{"compound": "(11-20) TiWN surface", "space_group": "P3m1", "system": "7.5 Å film", "method": "DFT (PBEsol)", "workfunction [eV]": 3.69}
{"compound": "ordered SnS1.5Se0.5", "space_group": "Cm", "system": "two-dimensional (2D) nanosheet, 1 layer", "method": "DFT (LDA)", "remark": "doubtful", "ionization potential (IP) [eV]": 6.60}
{"compound": "BiInS3", "system": "germanium-for-indium substitution in a sheet, 1 in 7", "method": "DFT (LDA)", "remark": "doubtful: it includes the strain energy of another functional's geometry", "ΔE_sub [eV]": 1.26}
{"compound": "Cd3Hg3Se2Te4", "space_group": "P1", "method": "hybrid DFT (HSE06)", "computed widest gap in the density of states around EF [eV]": 0.458, "computed energy of the lowest unoccupied state relative to the highest occupied state [eV]": 0.458}
{"compound": "(0 1 0) AuCuSn8 surface", "space_group": "C222", "system": "17.7 Å film", "method": "RPBE", "surface energy γ [J/m^2]": 0.31}
{"compound": "ZrTiNO", "space_group": "R3m", "system": "neutral zirconium vacancy, 28-atom cell", "method": "DFT (r2SCAN)", "D(E) averaged from about 0.4 eV below to about 0.4 eV above EF [states/eV per atom]": 0.353}
{"compound": "(11-20) Al2Ni surface", "space_group": "P-3m1", "system": "7.0 Å film", "method": "DFT (PBEsol)", "average nearest-neighbor distance ⟨dNN⟩ [Å]": 2.388, "film thickness (nucleus to nucleus) [Å]": 5.660, "shortest interatomic distance [Å]": 2.328}
{"compound": "BaNa2S2", "space_group": "P-3m1", "system": "phosphorus-for-sulfur substitution, 1 in 12", "method": "DFT (r2SCAN)", "total spin magnetic moment of the cell [μB]": 1, "largest atomic spin magnetic moment [μB]": 0.328}
{"compound": "cerium tritelluride", "space_group": "Cmcm", "method": "PBE+D3(BJ)", "net spin moment [μ_B/atom]": 0.17}
{"compound": "CuMnSe2", "space_group": "R-3m", "method": "DFT (PBE)", "average volume per atom [A^3/atom]": 18.1}
{"compound": "TaW3CN3", "space_group": "P3m1", "method": "DFT (PBE)", "D(E) averaged from about 0.4 eV below to about 0.4 eV above EF [states/eV per atom]": 0.289}
{"compound": "(1 0 0) magnesium metasilicate surface", "space_group": "C2/m", "system": "20.7 Å film", "method": "revPBE+D3(BJ)", "ionization potential (IP) [eV]": 6.42}
{"compound": "IrPtSi2", "space_group": "P21/m", "system": "(010) surface, 3.5 Å film", "method": "DFT (PBEsol)", "D(E) averaged from about 0.2 eV below to about 0.2 eV above EF [states/eV per atom]": 0.503}
{"compound": "Ge3Si", "space_group": "R3m", "system": "Al substituting for Si, 1 in 7", "method": "DFT (PBE)", "computed widest gap in the density of states around EF [eV]": 0.258, "computed energy of the lowest unoccupied state relative to the highest occupied state [eV]": 0.000}
{"compound": "Na14Mn2O9", "space_group": "P-3", "method": "SCAN", "largest atomic spin magnetic moment [μB]": 4.351}
{"compound": "ordered Sn0.5Ge1.5SiN4", "space_group": "R3m", "system": "aluminum-for-silicon substitution (6-fold site), 1 in 4", "method": "PBEsol+D3(BJ)", "remark": "doubtful: it includes the strain energy of another functional's geometry", "ΔE_sub [eV]": 1.16}
{"compound": "ZnSiSb2", "space_group": "P3m1", "method": "DFT (PBE)", "average volume per atom [A^3/atom]": 28.6}
{"compound": "TiPd2Te4Se2", "space_group": "P3m1", "method": "rev-vdW-DF2", "D(E) averaged from about 0.4 eV below to about 0.4 eV above EF [states/eV per atom]": 0.489}
{"compound": "(11-20) ordered GaP0.5As0.5 surface", "space_group": "P3m1", "system": "7.8 Å film", "experimental value": "GaP0.5As0.5 (alloy, F-43m): smallest direct gap = 2.04 eV (polycrystal, 1e+17 carriers per cm³, 300 K, electroreflectance)", "method": "GLLB-SC", "computed smallest direct gap [eV]": 2.846}
{"compound": "ordered Hf0.5Ti0.5O2", "space_group": "Cm", "system": "niobium-for-titanium substitution (6-fold site), 25% Nb", "method": "DFT (r2SCAN)", "total spin magnetic moment of the cell [μB]": 1, "largest atomic spin magnetic moment [μB]": 0.373}
{"compound": "InAl3C3", "space_group": "P-6m2", "system": "lead-for-indium substitution, 1 in 4", "method": "MACE-MPA-0 (machine-learned potential)", "ΔE_sub [eV]": 0.75}
{"compound": "MgCdZn2O4", "space_group": "P3m1", "system": "(11-20) surface, 8.3 Å film", "method": "DFT (LDA)", "ionization potential (IP) [eV]": 5.73}
{"compound": "CsRbKScH6", "space_group": "F-43m", "method": "DFT (PBEsol)", "remark": "doubtful: it includes the strain energy of another functional's geometry", "mixing enthalpy with respect to Fm-3m Rb2KScH6 and Fm-3m Cs2KScH6 [meV atom⁻¹]": 0.608}
{"compound": "rammelsbergite (nickel diarsenide)", "system": "(1 0 0)-oriented surface, 11.8 Å film", "experimental value": "bulk NiAs2 (β, rammelsbergite, marcasite type, Pnnm): band gap = 0.05 eV (ceramic, approximate thermal gap from 400-500 K data, sintered sample, resistivity versus temperature)", "method": "DFT (LDA)", "computed VBM–CBM gap [eV]": 0.00}